Within PBEsol, one tantalum atom adsorbed on a 1T-phase SnS$_{2}$ monolayer (surface reaction allowed) (remark: the same calculation in r2SCAN+rVV10 missed its lab check; it reacts with the surface, and a lower structure may well be missing) is found to have a binding energy against the free atom (positive if bound) of 7.91 eV.